Calculated properties

compound	system	functional	remark	result
CH3-terminated amorphous SiO2 (4.1 Si-CH3 nm⁻²)	C atom (in a molecule with no bond to the surface; bonded to H and 2 C; one of 5 alike) of intact adsorbed aniline, adsorbed at a surface density of 0.69 × 10¹⁴ per cm²	r²SCAN on r²SCAN+rVV10 geometries	one small patch, and a learned potential made the glass	Bader charge on C in the ground state -0.18 e; Bader atomic charge q(C) in the core-hole final state, hole charge counted -1.28 e; change in adsorbate Bader electron population from the ground state to the core-hole state (overestimates electron transfer) 0.07; spread of the C 1s initial-state shifts across like atoms (highest minus lowest) 0.29 eV
clean (111) surface of rhodium	C atom (bonded to 2 O and C) of intact adsorbed acetic acid, adsorbed at a surface density of 1.01 × 10¹⁴ per cm²	r²SCAN on r²SCAN+rVV10 geometries	-	Bader charge on C in the ground state 1.58 e; Bader atomic charge q(C) in the core-hole final state, hole charge counted 0.36 e; change in adsorbate Bader electron population from the ground state to the core-hole state (overestimates electron transfer) 0.90
pristine (010) facet of Pnma NiSi (smallest lattice constant b)	C atom (in C10H10Ru; bonded to H and 2 C, and to Si of the surface) of reacted RuCp2 (rearranged), adsorbed at a surface density of 0.89 × 10¹⁴ per cm²	r²SCAN on r²SCAN+rVV10 geometries	the thin slab distorts; the surface is metastable, as it has a lower form; other products may be lower	Bader charge on C in the ground state -0.58 e; Bader atomic charge q(C) in the core-hole final state, hole charge counted -1.30 e; change in adsorbate Bader electron population from the ground state to the core-hole state (overestimates electron transfer) 0.60
Si(100)-p(2×2) (clean, buckled dimers)	C atom (in CO; bonded to O, and to Si of the surface) of reacted W(CO)6 (split into C5O5W (on Si) and CO (on Si)), adsorbed at a surface density of 0.85 × 10¹⁴ per cm²	r²SCAN on r²SCAN+rVV10 geometries	other products may be lower	Bader charge on C in the ground state 0.65 e